NbWS4 [Pm, monoclinic] / r2SCAN+rVV10 / density 6.00 g/cm³ / energy above competing phases 14 meV/atom / cohesive energy 5.64 eV/atom / states at Fermi level 0.36 per eV per atom
Lu2Be4O [P-6m2, hexagonal] / r²SCAN / formation energy -0.76 eV per atom
Mn2Ge [P63/mmc, hexagonal] / r²SCAN / largest atomic moment 3.83 μB / magnetisation 0.00 T / size of the spin polarisation at Fermi level 0.0 % / lead of parallel spins over the best other order -66 meV per magnetic atom
NbNi5I2 [I4/mmm, tetragonal] / r2SCAN+rVV10 / volume 17.5 Å³ per atom
Sr2ThTe4 [I-42d, tetragonal] / r2SCAN+rVV10 / volume 32.9 Å³ per atom
pyroxene-type FeGeO3 / r²SCAN / density 5.18 g/cm³ / energy above competing phases 65 meV/atom / cohesive energy 5.02 eV/atom
CuNb3S6 [Cmc21, orthorhombic], non-spin-polarized / r2SCAN+rVV10 / volume 18.7 Å³ per atom
Na2FeGeS4 [I-4] / r²SCAN / formation energy -0.88 eV per atom